Task: estimate the r2SCAN result for Pd15ZnBi4 (space group P4/mmm) (remark: metallic, and in good metals electrons carry most of the heat).
Answer: K/G 3.70, compressional wave velocity 3.99 km s⁻¹, S-wave velocity VS 1.78 km s⁻¹, Debye sound velocity vD 2.01 km s⁻¹, ΘD 234 K and glass limit of κ_lat 0.64 W/mK

Task: estimate the r2SCAN+rVV10 result for rhombohedral KLuPo2 (space group R-3m).
Answer: CBM effective mass 0.45 m0

Task: estimate the r2SCAN result for hexagonal strontium chromium nitride (Sr3CrN3) (space group P63/m).
Answer: reflectivity at 450 nm 24 %, reflectivity at 550 nm 29 %, reflectivity at 633 nm 24 % and reflectivity at 650 nm 24 %

Q: What does r2SCAN give for hexagonal Sc3Ru3Ge2B (space group P-62m)?
A: The DOS at the Fermi level is 0.29 per eV per atom.

Task: estimate the r2SCAN+rVV10 result for monoclinic H2TeO4 (space group Pc).
Answer: CBM effective mass 0.60 m0

Task: estimate the r2SCAN result for rhombohedral Ca-Mg-Zn compound Ca2Mg4Zn (space group R-3m).
Answer: average Ca Bader charge 1.22 e, average Mg Bader charge -0.15 e and average Zn Bader charge -1.86 e

Q: What does r2SCAN give for cubic magnesium arsenide (Mg4As3) (space group I-43d)?
A: The reflectivity at 450 nm is 39 %, the reflectivity at 550 nm is 30 %, the reflectivity at 633 nm is 23 % and the reflectivity at 650 nm is 22 %.

Q: What does r2SCAN give for orthorhombic La-Mg-Al compound La3Mg3Al8 (space group Immm)?
A: The plasma energy ħω_p is 2.83 eV, the root-mean-square Fermi velocity is 4.08 ×10⁵ m/s, the product of resistivity and mean free path is 27.3 ×10⁻¹⁶ Ω m², the minimum unscreened plasma frequency is 2.11 eV, the largest principal plasma frequency is 3.26 eV and the resistivity–mean free path product along the best axis is 20.3 ×10⁻¹⁶ Ω m².

Q: What does r2SCAN+rVV10 give for tetragonal mercury cadmium selenide (Hg4CdSe5) (space group I-4m2)?
A: The incompressibility is 52 GPa.

Task: estimate the r2SCAN shifted to the HSE06 gap result for monoclinic NaTl(SeO4)2 (space group C2/m).
Answer: refractive index n at 26° from [100] (λ = 589 nm) 1.82, refractive index at 589 nm for light polarized along b 1.83 and refractive index (589 nm, 25° from c) 1.87

Q: What does HSE06 give for Na2MnAlS4 (space group I-4)?
A: The calculated minimum vertical gap between the valence and conduction bands is 1.85 eV.

Q: What does r2SCAN+U give for monoclinic rubidium actinium cobalt oxide (RbAcCoO4) (space group P21/m)?
A: The electric field gradient Vzz at Rb is 3.09 ×10²¹ V/m², the EFG asymmetry (Rb) is 0.04, the magnitude of CQ(Rb) is 9.97 MHz, the highest Rb NQR frequency is 4.99 MHz, the electric field gradient Vzz at Co is -6.17 ×10²¹ V/m² and the EFG asymmetry (Co) is 0.02.